DFT results

## Fr2NaAlP2 (space group Ibam, no. 72)
r2SCAN+rVV10 results
volume: 29.8 Å³ per atom

## Cs2RbSmF6 (space group P21/c)
DFT-r2SCAN results
electron density of states mass: 0.49 m_e
effective density of conduction states at 300 K: 8.7e+18 per cm³
distance to the next conduction band: 1.27 eV
hole mass: 15 m_e
hole density of states mass: 37 m_e
effective density of valence states at 300 K: 5.7e+21 per cm³